Computed values

Task: estimate the DFT (r2SCAN) result for Ag3GeP7 (P2_1/m) (at 300 K).
Answer: frequency below which heat is carried in 100 nm grains (50%) 43 cm-1 and frequency below which heat is carried in 100 nm grains (90%) 131 cm-1

Q: What does DFT (r2SCAN) give for Lu2O2S (P-3m1) (at 600 K)?
A: The lattice thermal conductivity is 6.8 W/(m K), the isotopically pure lattice thermal conductivity is 6.8 W/(m K), the lattice thermal conductivity in 100 nm grains is 4.7 W/(m K), the lattice thermal diffusivity is 2.7 mm²/s, the isochoric heat capacity is 2.57 MJ/(m³ K) and the heat capacity weighted anharmonic linewidth percent of frequency is 2.6.